Compound & Symmetry & Theory & Result \\
\hline
AgCuSc$_2$S$_4$ & I$\bar{4}$2m & HSE06 & calculated minimum vertical band gap 2.536 eV; hole effective mass (harmonic mean over directions) 1.272 m_0 \\
ordered Cs$_{0.25}$K$_{0.75}$Cl & Cmmm & M11 & calculated minimum vertical band gap 10.57 eV \\